First-principles data

cubic HfAuAl (F-43m) / hybrid DFT (HSE06) / formation energy from the elements -0.59 eV per atom
tetragonal RbNaCdS2 (I-4m2) / EV93 / hole eff. mass (directional harmonic avg.) 1.019 m_e